Simulation summary

formula, case, functional, remark, result
"SiO2 (amorphous, ordinary density, from bond switching)", "one CH4 molecule, at the bottleneck of one simulation cell, within a ring of 10 Si and 10 O, centered 2.54 Å from the nearest atom of the unperturbed glass, shortest contact H···O 2.16 Å", r²SCAN on r²SCAN+rVV10 geometries, not checked against measurements; the glass is a bond-switching model, "permeation barrier (highest point on the lowest-barrier path through the glass, relative to the free gas) 0.78 eV; overall diffusion barrier along the optimal minimum-energy path (MEP) through the glass, referenced to the lowest-energy site 0.81 eV"
two-atom system of uncharged Re and Hg in free space, "lowest state found, V(r)/(Z_1Z_2e²/4πε_0r)", scalar-relativistic r²SCAN, "not checked against measurements; lacks spin-orbit coupling, which matters here", V(r)/[Z₁Z₂e²/(4πε₀r)] at a separation of 2 Å 0.000120; V(r)/[Z₁Z₂e²/(4πε₀r)] at a separation of 2.2 Å 5.09e-05; V(r)/[Z₁Z₂e²/(4πε₀r)] at a separation of 2.4 Å 1.71e-05; V(r)/[Z₁Z₂e²/(4πε₀r)] at a separation of 2.6 Å 1.89e-06; V(r)/[Z₁Z₂e²/(4πε₀r)] at a separation of 2.8 Å -4.3e-06